First-principles data

r²SCAN+rVV10 predicts that Ca4AuBiO (space group I4mm) has an unscreened plasma frequency of 2.21 eV, a Fermi velocity v_F (rms) of 4.52 ×10⁵ m/s, a ρλ of 47.8 ×10⁻¹⁶ Ω m², an ω_p,min of 2.12 eV, a ħω_p (max) of 2.26 eV and a figure of merit ρλ along the optimal transport axis of 43.7 ×10⁻¹⁶ Ω m².
DFT-r2SCAN predicts that La2GeS5 (space group Pbam) has an unscreened plasma frequency of 0.58 eV, a Fermi velocity v_F (rms) of 2.59 ×10⁵ m/s, a ρλ of 410 ×10⁻¹⁶ Ω m², an ω_p,min of 0.42 eV, a ħω_p (max) of 0.72 eV and a figure of merit ρλ along the optimal transport axis of 257 ×10⁻¹⁶ Ω m².
r²SCAN+U+rVV10 gives Cr₃K₄Cl₁₀ (space group I4/mmm, tetragonal) an unscreened plasma frequency of 1.77 eV, a Fermi velocity v_F (rms) of 4.76 ×10⁵ m/s, a ρλ of 83.0 ×10⁻¹⁶ Ω m², an ω_p,min of 0.14 eV, a ħω_p (max) of 2.17 eV and a figure of merit ρλ along the optimal transport axis of 55.5 ×10⁻¹⁶ Ω m².
DFT-r2SCAN gives SnAu₁₀Sr (space group Pmmm, orthorhombic) an unscreened plasma frequency of 4.68 eV, a Fermi velocity v_F (rms) of 6.92 ×10⁵ m/s, a ρλ of 16.5 ×10⁻¹⁶ Ω m², an ω_p,min of 4.19 eV, a ħω_p (max) of 5.32 eV and a figure of merit ρλ along the optimal transport axis of 13.8 ×10⁻¹⁶ Ω m².
DFT-r2SCAN predicts that ZrHf₃O (space group Cm, monoclinic) has an unscreened plasma frequency of 2.38 eV, a Fermi velocity v_F (rms) of 2.76 ×10⁵ m/s, a ρλ of 25.5 ×10⁻¹⁶ Ω m², an ω_p,min of 1.85 eV, a ħω_p (max) of 2.78 eV and a figure of merit ρλ along the optimal transport axis of 19.2 ×10⁻¹⁶ Ω m².
DFT-r2SCAN gives Al₄PtPd₃Ca₂ (space group P-4m2, tetragonal) an unscreened plasma frequency of 4.94 eV, a Fermi velocity v_F (rms) of 6.20 ×10⁵ m/s, a ρλ of 13.4 ×10⁻¹⁶ Ω m², an ω_p,min of 4.04 eV, a ħω_p (max) of 5.34 eV and a figure of merit ρλ along the optimal transport axis of 11.2 ×10⁻¹⁶ Ω m².
DFT-r2SCAN gives Al₆Zr₂Sc (space group P6/mmm, hexagonal) an unscreened plasma frequency of 4.31 eV, a Fermi velocity v_F (rms) of 6.21 ×10⁵ m/s, a ρλ of 16.9 ×10⁻¹⁶ Ω m², an ω_p,min of 2.60 eV, a ħω_p (max) of 6.50 eV and a figure of merit ρλ along the optimal transport axis of 7.97 ×10⁻¹⁶ Ω m².
DFT-r2SCAN gives Sc3TaCo4 (space group Pmmm) an unscreened plasma frequency of 3.61 eV, a Fermi velocity v_F (rms) of 4.86 ×10⁵ m/s, a ρλ of 19.2 ×10⁻¹⁶ Ω m², an ω_p,min of 2.78 eV, a ħω_p (max) of 4.24 eV and a figure of merit ρλ along the optimal transport axis of 15.0 ×10⁻¹⁶ Ω m².
DFT-r2SCAN predicts that Cu₂Pt₃Y (space group P6/mmm, hexagonal) has an unscreened plasma frequency of 4.45 eV, a Fermi velocity v_F (rms) of 5.08 ×10⁵ m/s, a ρλ of 13.4 ×10⁻¹⁶ Ω m², an ω_p,min of 4.12 eV, a ħω_p (max) of 5.04 eV and a figure of merit ρλ along the optimal transport axis of 11.4 ×10⁻¹⁶ Ω m².
DFT-r2SCAN gives Ni2CoAl (space group I4/mmm) an unscreened plasma frequency of 5.28 eV, a Fermi velocity v_F (rms) of 5.52 ×10⁵ m/s, a ρλ of 11.3 ×10⁻¹⁶ Ω m², an ω_p,min of 4.85 eV, a ħω_p (max) of 6.05 eV and a figure of merit ρλ along the optimal transport axis of 9.91 ×10⁻¹⁶ Ω m².
DFT-r2SCAN predicts that Ni₂BaSb₂ (space group I4/mmm, tetragonal) has an unscreened plasma frequency of 4.07 eV, a Fermi velocity v_F (rms) of 5.22 ×10⁵ m/s, a ρλ of 16.1 ×10⁻¹⁶ Ω m², an ω_p,min of 3.91 eV, a ħω_p (max) of 4.14 eV and a figure of merit ρλ along the optimal transport axis of 15.1 ×10⁻¹⁶ Ω m².
DFT-r2SCAN gives Rh₃Ni₂V₃ (space group Pmmm, orthorhombic) an unscreened plasma frequency of 3.63 eV, a Fermi velocity v_F (rms) of 3.01 ×10⁵ m/s, a ρλ of 12.4 ×10⁻¹⁶ Ω m², an ω_p,min of 2.70 eV, a ħω_p (max) of 4.25 eV and a figure of merit ρλ along the optimal transport axis of 9.19 ×10⁻¹⁶ Ω m².
DFT-r2SCAN predicts that ScPt2In7 (space group I4/mmm) has an unscreened plasma frequency of 5.58 eV, a Fermi velocity v_F (rms) of 8.38 ×10⁵ m/s, a ρλ of 13.7 ×10⁻¹⁶ Ω m², an ω_p,min of 4.51 eV, a ħω_p (max) of 6.05 eV and a figure of merit ρλ along the optimal transport axis of 11.6 ×10⁻¹⁶ Ω m².
DFT-r2SCAN predicts that InPd₇P₂ (space group I4/mmm, tetragonal) has an unscreened plasma frequency of 4.45 eV, a Fermi velocity v_F (rms) of 5.44 ×10⁵ m/s, a ρλ of 16.0 ×10⁻¹⁶ Ω m², an ω_p,min of 4.35 eV, a ħω_p (max) of 4.50 eV and a figure of merit ρλ along the optimal transport axis of 14.9 ×10⁻¹⁶ Ω m².
DFT-r2SCAN gives CoTi₂Zr (space group Cmcm, orthorhombic) an unscreened plasma frequency of 3.30 eV, a Fermi velocity v_F (rms) of 2.81 ×10⁵ m/s, a ρλ of 14.2 ×10⁻¹⁶ Ω m², an ω_p,min of 2.79 eV, a ħω_p (max) of 4.00 eV and a figure of merit ρλ along the optimal transport axis of 10.9 ×10⁻¹⁶ Ω m².
DFT-r2SCAN gives DyAu2In (space group Fm-3m) an unscreened plasma frequency of 6.52 eV, a Fermi velocity v_F (rms) of 9.47 ×10⁵ m/s and a ρλ of 11.6 ×10⁻¹⁶ Ω m².